r²SCAN on HSE06 geometries gives the silicon-sulfur pair (SiGe–SGe) in Ge-I (at the measured lattice, charge +1, spin 1/2, about Cs symmetry, nucleus: S with 1 Si at 2.26 Å and 2 Ge at 2.45 Å, part of the defect, 2.97 Å from the atom with the most spin) a CQ(³³S) of 20.1 MHz and a local spin population from Voronoi analysis of 0.110 electrons.